Computed values

- Hf3CP2 (P-3m1): r2SCAN N(E_F) including spin-orbit coupling 0.30 per eV per atom, cohesive energy including spin-orbit coupling 6.62 eV atom⁻¹